First-principles data

Q: What does HSE06 give for BaCr$_{2}$O$_{4}$ (Pmmn, no. 59) (remark: without scattering by spins)?
A: The a-axis lattice thermal conductivity at 300 K (BTE, HSE06) is 19.02 W/m-K, the lattice thermal conductivity along the b axis at 300 K from the Boltzmann transport equation with HSE06 is 7.86 W/m-K, the BTE-predicted c-direction phonon thermal conductivity κ$_{ph}$ at 300 K in HSE06 is 20.31 W/m-K, the average lattice thermal conductivity without isotope scattering at 300 K from the Boltzmann transport equation using HSE06 is 16.12 W/m-K and the BTE-calculated κ$_{latt}$ in the direction of easiest heat flow at 300 K (DFT-HSE06) is 20.31 W/m-K.

Task: estimate the HSE06 result for Mg$_{2}$VO$_{3}$ (P-3m1, no. 164) (remark: without scattering by spins).
Answer: a-axis lattice thermal conductivity at 300 K (BTE, HSE06) 32.11 W/m-K, lattice thermal conductivity along the b axis at 300 K from the Boltzmann transport equation with HSE06 32.11 W/m-K, BTE-predicted c-direction phonon thermal conductivity κ$_{ph}$ at 300 K in HSE06 23.77 W/m-K, average lattice thermal conductivity without isotope scattering at 300 K from the Boltzmann transport equation using HSE06 31.34 W/m-K and BTE-calculated κ$_{latt}$ in the direction of easiest heat flow at 300 K (DFT-HSE06) 32.11 W/m-K